Simulation summary

1. junction between In0.8125Ga0.1875As0.75P0.25 and In0.6875Ga0.3125As0.5P0.5, pseudomorphic on InP(001): HSE06 + spin-orbit coupling conduction band offset ΔEc (positive if lower in In0.8125Ga0.1875As0.75P0.25) 0.153 eV, valence band offset ΔEv (positive if lower in In0.6875Ga0.3125As0.5P0.5) 0.125 eV, calculated bandgap of In0.8125Ga0.1875As0.75P0.25 0.668 eV, calculated bandgap of In0.6875Ga0.3125As0.5P0.5 0.945 eV
2. Al0.9375Ga0.0625As0.3125P0.6875/GaAs0.375P0.625 on AlAs0.25P0.75(001): HSE06 + spin-orbit coupling conduction band offset ΔEc (positive if lower in Al0.9375Ga0.0625As0.3125P0.6875) 0.538 eV, valence band offset ΔEv (positive if lower in GaAs0.375P0.625) -0.585 eV, calculated bandgap of Al0.9375Ga0.0625As0.3125P0.6875 2.09 eV, calculated bandgap of GaAs0.375P0.625 2.04 eV
3. junction between In0.5Al0.25Ga0.25As and AlAs1−xSbx (x = 0.5), pseudomorphic on In0.5625Ga0.4375As(001): HSE06 + spin-orbit coupling conduction band offset ΔEc (positive if lower in In0.5Al0.25Ga0.25As) 0.674 eV, valence band offset ΔEv (positive if lower in AlAs0.5Sb0.5) -0.0993 eV, calculated bandgap of In0.5Al0.25Ga0.25As 0.992 eV, calculated bandgap of AlAs0.5Sb0.5 1.57 eV
4. junction between β-AlxIn1−xGaO3 (x = 0.75) and β-Al1.25In0.25Ga0.5O3, pseudomorphic on β-Al1.25In0.25Ga0.5O3(010): a dielectric-dependent hybrid + spin-orbit coupling conduction band offset ΔEc (positive if lower in β-Al0.75In0.25GaO3) 0.243 eV, calculated bandgap of β-Al0.75In0.25GaO3 5.62 eV, calculated bandgap of β-Al1.25In0.25Ga0.5O3 6.03 eV
5. In0.1875Al0.8125As0.9375Sb0.0625/In0.6875Al0.125Ga0.1875As on InP(001): HSE06 + spin-orbit coupling conduction band offset ΔEc (positive if lower in In0.1875Al0.8125As0.9375Sb0.0625) -0.733 eV, valence band offset ΔEv (positive if lower in In0.6875Al0.125Ga0.1875As) -0.216 eV, calculated bandgap of In0.1875Al0.8125As0.9375Sb0.0625 1.66 eV, calculated bandgap of In0.6875Al0.125Ga0.1875As 0.708 eV
6. junction between InAs and In0.8125Ga0.1875As0.375P0.625, pseudomorphic on In0.81Al0.19As(001): HSE06 + spin-orbit coupling conduction band offset ΔEc (positive if lower in InAs) 0.324 eV, valence band offset ΔEv (positive if lower in In0.8125Ga0.1875As0.375P0.625) 0.195 eV, calculated bandgap of InAs 0.313 eV, calculated bandgap of In0.8125Ga0.1875As0.375P0.625 0.832 eV
7. junction between InP and InxAl1−xP (x = 0.8125), pseudomorphic on InP(001): HSE06 + spin-orbit coupling conduction band offset ΔEc (positive if lower in InP) 0.250 eV, valence band offset ΔEv (positive if lower in In0.8125Al0.1875P) 0.0411 eV, calculated bandgap of InP 1.38 eV, calculated bandgap of In0.8125Al0.1875P 1.68 eV
8. Si0.1875Ge0.8125/Ge on Si0.0625Ge0.9375(001): HSE06 + spin-orbit coupling conduction band offset ΔEc (positive if lower in Si0.1875Ge0.8125) -0.00291 eV, valence band offset ΔEv (positive if lower in Ge) -0.144 eV, calculated bandgap of Si0.1875Ge0.8125 0.859 eV, calculated bandgap of Ge 0.712 eV